{"formula": "ThCuPO", "sg": "P4/nmm", "case": "(100) surface, 11.6 Å film", "xc": "SevenNet-l3i5 (machine-learned potential)", "surface energy σ [J/m^2]": 1.18}
{"formula": "RhTi3Hf2", "sg": "R-3m, No. 166", "case": "neutral Hf vacancy (V_{Hf}), 24-atom cell, from the pure elements", "xc": "r²SCAN+SOC", "remark": "doubtful: it includes the strain energy of another functional's geometry", "ΔE_f [eV]": 3.89}
{"formula": "ordered Cd0.75Hg0.25Te", "sg": "I-42m, No. 121", "case": "Bi-for-Cd substitution (Bi_{Cd}) (site 2 of 2), 1 in 15", "xc": "r2SCAN", "cell parameter a [Å]": 6.593, "c [Å]": 13.26, "average distance from the dopant site to its 4 nearest neighbors [Å]": 3.047, "per-atom volume change ΔV/V_0 [%]": 2.050}
{"formula": "KLiHgF6", "sg": "P312", "case": "(11-20) surface, 8.1 Å film", "xc": "r2SCAN", "remark": "doubtful: the cells may differ in a second way, such as a distortion that only some of them made, so their differences needn't come from the stated change", "ionisation energy [eV]": 7.97}